compound, symmetry, functional, remark, effective mass of electrons [m_e]
ordered Sr₀.₇₅Ca₀.₂₅S, P4/mmm, PBEsol, doubtful, 0.40
BaSrAl4S4Se4, C222, PBEsol, doubtful, 0.41